Simulation summary

With LDA + Landauer transport, we obtain for the hcp Ru(0001) / B20 CoSi(001) junction (listed from the bottom up, matched at 15:5 surface cells, strained by up to 1.2%, each crystal's close-packed rows turned from the last one's by 3°) (remark: the same calculation in r2SCAN missed its lab check on sharp joins of pure metals; an idealized interface; sensitive to the cell, as the crystal has few channels; its magnetic state is unsure) a specific resistance of one spin channel alone (spin up) of 34.6 fΩ m² and a specific resistance of one spin channel alone (spin down) of 34.5 fΩ m².

Calculations on the gas-phase oxidative addition Pt(CH3)2(cod) + SiH2Cl2 → PtH(SiHCl2)(CH3)2(cod) (cod: 1,5-cyclooctadiene) with ωB97X-D3(BJ) yield a Hirshfeld charge on the Pt in the first reactant of 0.36 e, a Si-H distance (reacting bond in the second reactant) of 1.47 Å, a Si-H Mayer bond order (reacting bond in the second reactant) of 0.94 and a Hirshfeld charge on the Si in the second reactant of 0.35 e.

With harmonic transition-state theory on RPBE//rev-vdW-DF2, we obtain for Al(CH3)2* + MoCl5* → Al(CH3)2Cl* + MoCl4* on Mo(111) (remark: a lower minimum lies just before the saddle; no saddle was found on the path; further bonds break past the saddle) a log10 of the forward rate constant in s⁻¹ (200 °C, per site at unit coverages) of 10.9, a log10 of the forward rate constant in s⁻¹ (300 °C, per site at unit coverages) of 11.3 and a log10 of the forward rate constant in s⁻¹ (400 °C, per site at unit coverages) of 11.5.

Calculations on the reaction Ni(tmeda)Cl2* → Ni(CH3N(CH3)CH2CHN(CH3)CH3)Cl2* + H* on Ni-terminated δ-Ni2Si(100) (axes b < a < c) (tmeda: tetramethylethylenediamine) with optB88-vdW//rev-vdW-DF2 (remark: the same calculation in rev-vdW-DF2 missed its lab check) yield an activation barrier from the adsorbed reactant of 0.86 eV and an energy of the transition state relative to the gas-phase reactant of -1.83 eV.

Calculations on the reaction O-H* + Mo(NtBu)2(NMe2)2 → O-Mo(NtBu)2(NMe2)* + HNMe2 (Mo(NtBu)2(NMe2)2 = bis(tert-butylimido)bis(dimethylamido)molybdenum) at a full inhibitor layer of (dimethylamino)trimethylsilane (bound by SiMe3(NMe2) + H* → SiC3H9* + C2H7N; 2.8 per nm²), less one molecule per cell, on amorphous SiO2 film surface with an areal OH density of 4.1/nm² (cell footprint 1.45 nm², gas pressure set to 10 Pa) with transition-state theory on ωB97M-V//r²SCAN+rVV10 (remark: not checked against measurements; one patch of a glass that a learned potential made; the slab has a lower form; with estimated vibrations) yield a Arrhenius activation energy of the reaction from the adsorbed state (250 °C) of 0.11 eV, a log10 of the rate constant of the reaction from the adsorbed state in s⁻¹ (250 °C) of 10.2, a log10 of the reverse rate constant in s⁻¹ (250 °C) of 8.0 and a log10 of the reaction probability per collision (250 °C) of -2.3.

With rev-vdW-DF2, we obtain for one Ta atom on free-standing monolayer 1H-NbS2 with one S vacancy in the upper face (where it lands from below) (remark: the same calculation in r2SCAN+rVV10 missed its lab check) a height above the sheet's mid-plane of -2.24 Å.

Calculations on the jump of one solute In atom into a neighboring Cu vacancy in Cu (Fm-3m) (2.53 Å jump with fractional vector 0, 0.5, 0.5) with RPBE + a wind-force scattering model (remark: the same calculation in r2SCAN missed its lab check) yield an electron-wind coefficient K, the wind's effective charge times the resistivity (negative if pushed along the electron flow) (current along the jump) of -113 μΩ cm.

Calculations on NEt3 adsorbed on bare θ-TaN(0001), ending in Ta (coverage 1.12 × 10¹⁴ cm⁻², molecular state) with r²SCAN+rVV10 (remark: the surface is metastable, as it has a lower form) yield a shortest bond from adsorbate N to surface Ta of 2.43 Å, a shortest bond from adsorbate H to surface Ta of 2.17 Å, a largest change in C-H bond length on adsorption of 0.068 Å and a largest change in C-N bond length on adsorption of 0.036 Å.

With optB88-vdW//rev-vdW-DF2, we obtain for WOF4* + SiH3* → WOF3* + SiH3F* on W(110) (remark: this method puts whole depositions too far uphill) a reaction energy (each species adsorbed separately) of -1.02 eV.

Calculations on As on Si's site next to a vacancy of Si in diamond cubic Si (Fd-3m) (net spin 0 μB at charge +1 and 1 μB at charge 0) with DD-r²SCAN (remark: such barriers missed their lab check, and real ones can be far lower) yield a classical capture barrier from the configuration-coordinate curves (hole capture at charge 0) of 0.02 eV and a Marcus capture barrier (hole capture at charge 0) of 0.00 eV.

Calculations on one Sc atom on free-standing monolayer h-BN with a four-atom hole (one N and its three neighbours) with HSE06+rVV10 on r²SCAN+rVV10 geometries (remark: not checked against measurements; leaving the opening costs more; this method shows no barrier at that structure) yield a barrier to pass through the sheet from where it lands of -0.01 eV.

With r²SCAN+rVV10, we obtain for Zn and Si co-doped wurtzite AlN (16.7% and 16.7% of cation sites, respectively) ((0001) film, +3% biaxial strain, one Al32Zn8Si8N48 SQS) (remark: not checked against measurements) a static permittivity perpendicular to c (at fixed strain) of 9.37 and a static permittivity along c (at fixed strain) of 10.20.

Calculations on a top Hf atom (originally bonded to 5 O) carrying 1 Me2amd (the surface has 1 H on its O atoms; Me2amd = N,N'-dimethylacetamidinate) on clean surface of amorphous HfO2 (surface area of 1.19 nm² per cell) with r²SCAN+rVV10 (remark: one patch of a glass that a learned potential made) yield a Bader charge of the Hf atom of 2.70 e, a total Bader charge of the ligands of -0.59 e, an outward displacement of the Hf atom of 0.31 Å, a length of the Hf atom's shortest bond to the surface of 2.07 Å and a number of the Hf atom's remaining bonds to the surface of 5.

Calculations on an O atom (bonded to 1 In and 2 Ga; 3.14 Å from the defect) at interstitial H (charge -1; as H on metal; nearest metals In at 1.9 Å, In at 1.9 Å, Ga at 2.7 Å, Zn at 3.0 Å and Zn at 3.0 Å) in amorphous In-Ga-Zn oxide (In:Ga:Zn = 3:1:1) with LAK on r²SCAN geometries (remark: such values missed their lab check; a learned potential made the glass; usually not the lowest form at this charge; includes a lasting rearrangement of the glass) yield a quadrupole coupling C_Q of ¹⁷O of 3.38 MHz.

Calculations on a single gas-phase pair of neutral Ar and Sr atoms (head-on approach along the lowest potential curve found, at the stated c.m. energy) with scalar-relativistic MP2 (remark: not checked against measurements; less sure, as one determinant describes the pair poorly) yield a distance of closest approach (at 100 eV) of 1.095 Å.

With LAK ΔSCF on r²SCAN geometries, we obtain for an In atom (neighbours O at 2.10, 2.11, 2.13, 2.15 and 2.26 Å; nearest metal Ga at 3.10 Å; 2.26 Å from the defect) at an O vacancy (charge +2; the missing O was bonded to 4 In; nearest metals In at 2.3 Å, In at 2.3 Å, In at 2.6 Å, In at 2.6 Å and In at 3.3 Å) in amorphous InGaZnO_x (In/Ga/Zn molar ratio 4/2/3) (remark: not checked against measurements; a learned potential made the glass; without the cell's charged background, about 0.2 eV higher per unit of positive charge) a core-level In 3d binding-energy shift (relative to its element's mean in the defect-free film) of 0.40 eV.